Computed values

* bare Mo(110) surface, C atom (bonded to 2 H and 2 C) of intact adsorbed Si(nPr)(OMe)3, θ = 0.65 nm⁻²: RPBE ΔSCF on r2SCAN+rVV10 geometries (remark: its lab check passed, but had no case like this; at best metastable, as a reacted form is lower; the hole is probably overscreened in this small cell; a charge-transfer final state, so the main line may lie higher) binding energy of the C 1s photoemission line (zero at the Fermi level, calibrated using one measured line) 286.56 eV
* perovskite-type CaTiO3 with 2 Nd and 1 vacancy, both on the Ca sublattice, per 8 formula units, lowest-energy arrangement found, fully relaxed cell, space group Pmm2, pseudocubic a ≤ b ≤ c: r2SCAN+rVV10 (remark: not checked against measurements; the perovskite cell's tilts and polarity may come from its cation order; includes local shifts around the defects) mean Ti polar displacement along the a axis 0.000 angstrom, mean polar off-centring of titanium along the b axis 0.000 angstrom, avg. Ti polar shift ∥ c 0.135 angstrom
* restructured pre-fluorinated monoclinic HfO2(-111) carrying F, following adsorption of 1.5 HF molecules per nm², removal of one surface atom as H2O(g), A = 1.31 nm² per surface cell: RPBE//r2SCAN+rVV10 (remark: not checked against measurements; a rebuilt layer, which a real surface needn't reach; an upper bound) energy required for removal at the least strongly held site found, any ligands being taken from the surface 0.51 eV
* layered hexagonal AlN (layers constrained to be planar) co-doped with 4.17% Si on the cation sublattice and 4.17% C on the anion sublattice, 0 GPa, Al46Si2C2N46 quasirandom supercell, single configuration: r2SCAN (remark: not checked against measurements) E − Ewz 254.6 meV per formula unit
* *N2O → *N2 + *O on CH2CHCH2*-precovered Rh(111), 3.0 CH2CHCH2* nm⁻², lateral cell area: 1.01 nm²: harmonic transition-state theory on RPBE//rev-vdW-DF2 (remark: no saddle was found on the path) base-10 logarithm of the per-site reverse rate constant in s⁻¹ at 300 °C and unit coverages -7.6, log10 of the reactive sticking probability at 300 °C, assuming no blocking by the layer -7.0
* the reaction MoF5* + Si* → MoF4* + SiF* on Si-terminated Mo3Si(110) precovered with 8.9 Si per nm², 1.35 nm² cell: rev-vdW-DF2 (remark: this method missed its lab check on clean surfaces' barriers; only an estimate, as no saddle converged) activation energy Ea (reference: reactants adsorbed separately) 0.37 eV
* a Si dangling bond (backed by two Si and one Ge) near the interface of SiO2 on Si0.5Ge0.5(001) strained to Si, 0.8 Å into the Si0.5Ge0.5 from interface 2, total charge 0, reaction: Si-H + HF → Si-F + H2: r2SCAN + transition-state theory with a kT/h prefactor (remark: one path at one site in one model; the reactants have a lower arrangement; not checked against measurements) lg(kf/s⁻¹), ZPE-corrected, at 125 °C -3.3, lg(kf/s⁻¹), ZPE-corrected, at 400 °C 3.6
* gaseous Mo(acac)3, name: tris(acetylacetonato)molybdenum: ωB97M-V//ωB97X-D3(BJ) (remark: not checked against measurements) vertical ionization energy 6.43 eV, first adiabatic ionization energy 5.77 eV
* α-cristobalite SiO2(101) with 2.4 trimethylsilyl-capped oxygen atoms and 2.4 OH groups per nm², band of the antisymmetric Si-C stretch of CH3 bonded to Si (mixed with the rock of CH3 bonded to Si; one mode per cell) at the reacting site after the step O-H* + SiMe3(NMe2) → O-SiMe3* + HNMe2, A_cell = 1.6 nm²: PBEsol (remark: not checked against measurements; one of several forms of this termination; the product may have lower forms; rough, from few k-points) integrated IR absorption intensity per cell, summed over both in-plane polarisations 10 km/mol
* Al(CH3CH(CH2)CH3)* → Al* + CH3CH(CH2)CH3* on Al-terminated NiAl(100): harmonic transition-state theory on r2SCAN+rVV10//rev-vdW-DF2 (remark: the same calculation in rev-vdW-DF2 missed its lab check on barriers; the barrier may be too low, as DFT didn't follow the whole path) decadic logarithm of the forward rate coefficient in s⁻¹ at 200 °C 5.3, decadic logarithm of the forward rate coefficient in s⁻¹ at 300 °C 6.5, decadic logarithm of the forward rate coefficient in s⁻¹ at 400 °C 7.4, base-10 logarithm of the per-site reverse rate constant in s⁻¹ at 300 °C and unit coverages 3.4
* clean β-Ga2O3(010) surface, surface O atom (bonded to Ga, and to C of the adsorbate; 0.4 Å above the adsorbate-free surface's top heavy atom) beside intact adsorbed hexafluoroacetylacetone (enol), θ = 0.73 nm⁻²: r2SCAN on r2SCAN+rVV10 geometries (remark: the surface is metastable, as it has a lower form; at best metastable, as a reacted form is lower; a bond of the surface opens) atoms-in-molecules (AIM) charge on O in the ground state -1.22 e, Bader charge on O in the core-hole state, including the charge of the hole -0.73 e
* indium zinc oxide (amorphous, 1 In per 3 Zn), O atom (bonded to 2 In and 1 Zn; to 3 In and 1 Zn without the defect; 3.22 Å from the defect) at an O vacancy (charge 0; the missing O was bonded to 2 In and 2 Zn; nearest metals In at 1.5 Å, In at 2.0 Å, Zn at 2.5 Å, Zn at 2.9 Å and Zn at 3.0 Å): LAK on r2SCAN geometries (remark: such values missed their lab check; a learned potential made the glass; includes a lasting rearrangement of the glass) ¹⁷O quadrupole coupling constant (C_Q) 3.27 MHz
* hydroxylated m-ZrO2(-111) with 4.5 bridging OH/nm², band of the O-H stretch of OH bonded to Hf and two Zr (one mode per cell) at the reacting site after the step O-H* + O-HfCl3* → (O)2HfCl2* + HCl (earlier: HfCl4 binds at O-H and loses Cl as HCl), A_cell = 1.3 nm²: rev-vdW-DF2 (remark: the product may have lower forms) ⟨d⟩ of the stretching bonds 0.977 angstrom
* amorphous indium gallium zinc oxide with an atomic ratio of In:Ga:Zn = 1:3:6, Zn atom (neighbours O at 1.95, 1.96 and 2.20 Å; H at 1.56 Å; nearest metal Zn at 2.73 Å; 1.56 Å from the defect) at an O vacancy holding one H (charge 0; as H on metal; the missing O was bonded to 1 Ga and 3 Zn; nearest metals Zn at 1.5 Å, Zn at 1.9 Å, Zn at 2.3 Å, Ga at 2.5 Å and In at 3.6 Å): LAK on r2SCAN geometries (remark: not checked against measurements; a learned potential made the glass; it may ionize in a larger cell; the isotropic part lacks core polarization; this form is never the stable one in HSE06) Fermi contact term a_iso for ⁶⁷Zn 73.3 MHz, smallest-magnitude principal value of the ⁶⁷Zn hyperfine tensor 71.0 MHz, zinc-67 principal hyperfine parameter A of intermediate magnitude 71.1 MHz, ⁶⁷Zn hyperfine tensor eigenvalue of greatest magnitude 77.8 MHz
* Cl added to a Ga dangling bond backed by two As and one O, near the interface between Al2O3 and the cation-terminated (001) face of In0.5Ga0.5As, 0.3 Å deep in In0.5Ga0.5As, measured from interface 2, its cation-terminated (001) bottom face adjoining Al2O3: HISS (remark: one site in one model; shallow levels aren't counted; a lower structure may be missing; the passivant also bonds to other atoms) sole stable charge state within the In0.5Ga0.5As band gap 0.00 e
* HBr adsorbed on AlN(0001), with OH on three in four of the top Al atoms and H2O on the rest, coverage 1.00 per nm², reacted: split into Br (unbound) and H (on O), 1 Br-H bond opened: ωB97M-V//r2SCAN+rVV10 (remark: not checked against measurements; the slab has an unscreened polarization field; the surface is metastable, as it has a lower form; other products may be lower) reactive adsorption energy from the gas (negative if exothermic) -0.91 eV
* indium gallium oxide (amorphous, 2 In per 1 Ga), O atom (bonded to 4 In; 3.18 Å from the defect) at an O vacancy with one H 2.6 Å away (charge -1; as H on metal; the missing O was bonded to 2 In and 1 Ga; the metals nearest to the vacant site are In at 1.4 Å, In at 1.9 Å, Ga at 2.2 Å, In at 3.4 Å and In at 3.4 Å): r2SCAN (remark: not checked against measurements; a learned potential made the glass; metals trap two of the electrons, and in HSE06 such forms are almost never as stable as charge +1; without the cell's charged background, about 0.2 eV higher per unit of positive charge; with the core hole its sign may differ) O 1s binding energy shift without final-state effects, relative to the O average in the defect-free film -0.54 eV, ΔEB(O 1s, initial state) with respect to the same site in the defect-free cell -0.35 eV
* reaction [Hf(OH)6]²⁻ + C2H5NO2 ⇌ [Hf(C2H3NO2)(OH)4]²⁻ + 2 H2O in aqueous solution, ligand, in any protonation state: acetohydroxamate: r2SCAN-D4/SMD//B3LYP-D4 with no outer waters (remark: not checked against measurements, and ωB97M-V/SMD's mean absolute error on binding constants is 9.3 log units) common logarithm of the reaction equilibrium constant at 25 °C 6.3
* near-interface O interstitial in the o-Hf0.5Zr0.5O2(100)/a-SiO2 stack, 1.6 Å into the orthorhombic Hf0.5Zr0.5O2 from interface 2, bonded to 2 Hf + 1 O + 1 Zr at charge +2, bonded to 1 Hf + 2 Zr at charge -2: HSE06 (remark: one site in one model; includes a wider rearrangement of the stack; the defect moves or rebonds away from this site; this method missed its lab check) ε(0/-2) above the valence band of orthorhombic-phase Hf0.5Zr0.5O2 2.14 eV, thermodynamic (0/-2) charge-state transition level below the CB minimum of orthorhombic-phase Hf0.5Zr0.5O2 3.43 eV, (0/-2) charge transition level above the VBM of amorphous SiO2 2.57 eV, energy from the 0/-2 transition level up to the amorphous SiO2 CBM 4.90 eV
* clean Si(001)-2x1 with its in-plane lattice constant changed by +3.0%, reaction C (second layer) + Si (top layer) → C (top layer) + Si (second layer) (direct exchange between the top two layers; the two bonded atoms swap places directly, with no adatom or vacancy to help), lateral cell area of 2.51 nm²: HSE06-D3(BJ)//r2SCAN+rVV10 (remark: not checked against measurements; a bare dimer is flat rather than buckled in some state; its electronic state is in doubt; on this stretched face a flat dimer may be lower; the reference surface relaxed to a lower form; the surface rearranged as it relaxed) reaction energy (negative = exothermic) -0.63 eV
* sapphire (Al2O3), C-for-O substitution adjacent to interstitial Cu (C_O–Cu_i), charge 0, C1 symmetry, local vibrational mode: the 2nd highest of 2: r2SCAN (remark: may lie within the host's longitudinal optical band) kinetic energy distribution (KED) fraction for the C atom in the defect 0.68, normalized kinetic energy distribution (KED) weight in the mode for a neighboring Al atom 1.92 Å away from the defect's C 0.05, normalized kinetic energy distribution (KED) weight in the mode for a neighboring Al atom 1.95 Å away from the defect's C 0.03, polar angle θ of the displacement relative to c (defect C) 86 °
* amorphous phase of GeSe, reaction Ge-Se + HCl → Ge-Cl + H-Se of one molecule with one Ge-Se bond, for a representative 2.4 Å Ge–Se bond, attacked Ge coordinated by 2 Se and 2 Ge, leaving Se by 2 Ge, Ge–Se–Ge angle 96°: PBE0-D3(BJ) on r2SCAN+rVV10 geometries (remark: the same calculation in r2SCAN+rVV10 missed its lab check on reaction energies; a learned potential made the glass; the attacked bond doesn't fully break) reaction energy relative to the gas-phase molecule and the pristine glass (negative = exothermic) 1.22 eV
* p(2×2) asymmetric-dimer model of clean Ge(100), one impact of a neutral 50 eV Ar atom, normal incidence, impact parameter 0.78 Å to Ge (3.0 Å below the top) and 1.28 Å to another Ge (4.4 Å below the top), slab at 0 K, depths below the host's highest atom, negative above it: r2SCAN molecular dynamics (remark: one trajectory, not a mean) distance from the projectile to the nearest atom at 0.8 fs 3.88 angstrom, distance from the projectile to the nearest atom at 5 fs 3.54 angstrom, distance from the projectile to the nearest atom at 9.2 fs 3.28 angstrom, distance from the projectile to the nearest atom at 13.4 fs 2.80 angstrom, distance from the projectile to the nearest atom at 17.6 fs 2.40 angstrom, distance from the projectile to the nearest atom at 22 fs 2.13 angstrom
* indium gallium oxide (amorphous, 1 In per 5 Ga), O atom (of a hydroxyl; neighbours Ga at 1.85 Å (which has 4 O), In at 2.12 Å (6 O); H at 1.019 Å; 1.02 Å from the defect) at interstitial H (charge +1; as a hydroxyl; nearest metals Ga at 2.4 Å, Ga at 2.5 Å, In at 2.5 Å, Ga at 2.7 Å and Ga at 3.3 Å), 1 eV broadening, energies calibrated against the measured ZnO peak: r2SCAN with half a core hole (remark: not checked against measurements; a learned potential made the glass) O K-edge σ_abs at peak 1 of 2 1.82 Mb, σ_abs at O K-edge peak 2 of 2 0.62 Mb